O6Ti2Zr (space group C2), neutral zirconium self-interstitial, 36-site supercell
functional: DFT (LDA)
calculated widest band gap in the vicinity of the Fermi level: 2.945 eV
calculated ε(lowest unoccupied) − ε(highest occupied): 0.169 eV